Simulation summary

LaCo5 (space group #66), uniaxial strain ∥ [010]: -3.6%, transverse dimensions constant
functional: LDA
average nearest-neighbor distance ⟨dNN⟩: 2.392 Å
shortest bond length from La to its first coordination sphere: 2.623 Å
distance from lanthanum to the furthest atom in its first coordination sphere: 3.121 Å